Au2Ag2Sn [C2/c]
functional: HSE
computed band-gap energy: 0.0 eV

YTeO [Cmce]
functional: GGA-PBEsol
computed band-gap energy: 0.0 eV

Ba2Au2SnAs [P-6m2], (11-20) surface, 6.9 Å film
functional: HSE
computed band-gap energy: 0.0 eV

Au2SnSb [R-3m], (11-20)-oriented surface, thickness t = 14.2 Å
functional: LDA
computed band-gap energy: 0.0 eV

Na2Li2ZrSO3 [Cm]
functional: HSE
computed band-gap energy: 3.1 eV

Nb2TiMoC4 [I-4m2], (100)-oriented surface, thickness t = 6.6 Å
functional: HSE
computed band-gap energy: 0.0 eV

ordered Sn4BiAs0.5P1.5 [Pm]
functional: r²SCAN
computed band-gap energy: 0.0 eV

Nb2CSTe [P3m1], nanosheet, 2 ML
functional: TASK
computed band-gap energy: 0.0 eV

ordered In0.5Al0.5As0.5Sb0.5 [R3m], (11-20)-oriented surface, thickness t = 8.6 Å
functional: HISS
computed band-gap energy: 1.7 eV

MnIr5, (010) slab, ca. 11 Å thick, outermost iridium exchanged for rhodium
functional: PBEsol+DMFT
computed band-gap energy: 0.0 eV

ordered Sc0.5In1.5TiZnN [Fmmm]
functional: r²SCAN
computed band-gap energy: 0.0 eV

La2PtPd2 [Immm], (001)-oriented surface, thickness t = 12.1 Å
functional: LDA
computed band-gap energy: 0.0 eV